compound  case  functional  remark  result
activated complex for boron diffusion into the (111) face of platinum  θ_B = 2.1 atoms/nm², between the lowest surface minimum and the lowest subsurface minimum at depth ≤ 2.15 Å  rev-vdW-DF2  -  maximum atomic displacement d_max in the host 0.89 Å; deformation energy E_def of the host lattice 1.42 eV
subsurface interstitial N under the Si-terminated MnP-type RhSi(011) surface  axes b < a < c, 1.3 N atoms/nm², most stable site up to 2.15 Å deep  rev-vdW-DF2  -  maximum atomic displacement d_max in the host 0.64 Å; deformation energy E_def of the host lattice 1.69 eV
atomic hydrogen adsorbed on the silicon-terminated (111) surface of CoSi2  weakest-bound H at 10.1 atoms/nm² (5/cell), most stable site, others still adsorbed  rev-vdW-DF2  -  largest atomic displacement in the host lattice caused by all the cell's hydrogen atoms together 0.13 Å; E_strain of the host lattice (whole cell, due to all H atoms) 0.40 eV
the transition state for diffusion of H into the Al/Sc-terminated Al3Sc(111) surface  the most weakly bound atom of an adsorbed layer of 10.3 H atoms/nm² (9 per cell), with the others left on the surface, between its most stable site up to 2.15 Å deep and that 2.15 to 4.3 Å deep  rev-vdW-DF2  -  largest atomic displacement in the host lattice caused by all the cell's hydrogen atoms together 0.25 Å; E_strain of the host lattice (whole cell, due to all H atoms) 0.55 eV
activated complex for hydrogen diffusion into the (111) face of copper  between the most stable absorbed states of H at depths ≤ 2.15 Å and 2.15–4.3 Å, at 2.0 atoms/nm²  rev-vdW-DF2  -  maximum atomic displacement d_max in the host 0.17 Å; deformation energy E_def of the host lattice 0.22 eV
subsurface interstitial F under the Al-terminated γ-TiAl(110) surface  indices of the four-atom cell, 1.5 F atoms/nm², most stable site up to 2.15 Å deep  rev-vdW-DF2  -  maximum atomic displacement d_max in the host 0.40 Å; deformation energy E_def of the host lattice 0.88 eV
the transition state for diffusion of H into the Ir(111) surface  the most weakly bound atom of an adsorbed layer of 10.3 H atoms/nm² (6 per cell), with the others left on the surface, between its most stable site on the surface and that up to 2.15 Å deep  rev-vdW-DF2  the saddle leads to a state with another adatom moved  largest atomic displacement in the host lattice caused by all the cell's hydrogen atoms together 0.44 Å; E_strain of the host lattice (whole cell, due to all H atoms) 0.89 eV
the transition state for diffusion of H into the Si-terminated C54-TiSi2(111) surface  axes a < b < c, 1.5 H atoms/nm², between its most stable site up to 2.15 Å deep and that 2.15 to 4.3 Å deep  rev-vdW-DF2  the clean surface is partly reconstructed  maximum atomic displacement d_max in the host 0.25 Å; deformation energy E_def of the host lattice 0.27 eV
interstitial hydrogen just below the scandium-terminated (010) surface of ScSi  axes c < a < b, 1.7 H atoms/nm², most stable site up to 2.15 Å deep  rev-vdW-DF2  -  maximum atomic displacement d_max in the host 0.10 Å; deformation energy E_def of the host lattice 0.08 eV
subsurface fluorine occupying an interstitial position in Mo(110)  1.8 × 10¹⁴ F atoms/cm², most stable position in the 2.15–4.3 Å depth range  rev-vdW-DF2  -  maximum atomic displacement d_max in the host 0.44 Å; deformation energy E_def of the host lattice 2.12 eV
C adatom on Ru(10-10)  1.4 C/nm², most stable site  rev-vdW-DF2  -  maximum atomic displacement d_max in the host 0.11 Å; deformation energy E_def of the host lattice 0.20 eV
the transition state for diffusion of O into the Al-terminated θ-CuAl2(001) surface  1.4 O atoms/nm², between its most stable site up to 2.15 Å deep and that 2.15 to 5 Å deep  rev-vdW-DF2  -  maximum atomic displacement d_max in the host 0.44 Å; deformation energy E_def of the host lattice 0.72 eV
subsurface interstitial H under the Ru/Si-terminated CsCl-type RuSi(110) surface  weakest-bound H at 9.6 atoms/nm² (7/cell), most stable subsurface site at depth ≤ 2.15 Å, others still adsorbed  rev-vdW-DF2  -  largest atomic displacement in the host lattice caused by all the cell's hydrogen atoms together 0.45 Å; E_strain of the host lattice (whole cell, due to all H atoms) 0.72 eV
O absorbed interstitially just beneath the NiAl(110) surface with Al/Ni termination  1.4 × 10¹⁴ O atoms/cm², most stable position in the 2.15–4.3 Å depth range  rev-vdW-DF2  -  maximum atomic displacement d_max in the host 0.50 Å; deformation energy E_def of the host lattice 1.16 eV
transition state for F diffusion into Al/Co-terminated CoAl(110)  θ_F = 1.5 atoms/nm², between the lowest surface minimum and the lowest subsurface minimum at depth ≤ 2.15 Å  rev-vdW-DF2  -  maximum atomic displacement d_max in the host 0.70 Å; deformation energy E_def of the host lattice 1.65 eV
atomic nitrogen adsorbed on the silicon-terminated (10-12) surface of TaSi2  1.0 N/nm², most stable site  rev-vdW-DF2  -  maximum atomic displacement d_max in the host 0.73 Å; deformation energy E_def of the host lattice 0.57 eV